First-principles data

crystal, case, theory, remark, effective vibrational quantum ħΩ at charge 0 along the generalized coordinate Q between charge states 0 and -1 [meV], "lattice relaxation energy in charge state -1, starting from the relaxed structure of charge state 0 [eV]", "S_HR in charge state -1, from the geometry of charge state 0", effective vibrational quantum ħΩ at charge -1 along the generalized coordinate Q between charge states 0 and -1 [meV], free-to-bound emission linewidth at 0 K (electron capture in charge state 0) [eV]
monoclinic hafnium dioxide, "Cu_Hf, total magnetic moment 1 μB for q = 0 and 2 μB for q = -1, metastable configuration at q = 0", DFT-HSE06, the same atoms are lower as another defect; may be a broken-symmetry spin state; the spin is unsure; such values missed their lab check, 27, 1.17, 32, 31, 0.53